Computed values

Task: estimate the HSE06-D3(BJ)//r2SCAN+rVV10 result for diethylzinc adsorbed on a full inhibitor layer of (dimethylamino)trimethylsilane (bound by SiMe3(NMe2) + H* → SiC3H9* + C2H7N; 2.8 per nm²), less one molecule per cell, on amorphous SiO2 with 4.1 OH per nm² (1.45 nm² cell) (remark: not checked against measurements; one patch of a glass that a learned potential made; the slab has a lower form).
Answer: E_ads of the molecule (negative = bound) -0.77 eV